Computed values

DFT (r2SCAN) predicts that Mg10N in P-3m1 has an E_form of -0.14 eV/atom.
r2SCAN+U predicts that NiHfO3 in R-3 has an incompressibility of 181 GPa.
DFT (r2SCAN) gives half-Heusler titanium cobalt antimonide a volume per atom of 16.7 Å³ per atom.
GW (G₀W₀@r2SCAN) predicts that BP7O10N6 in P1 has a computed band-gap energy of 8.66 eV.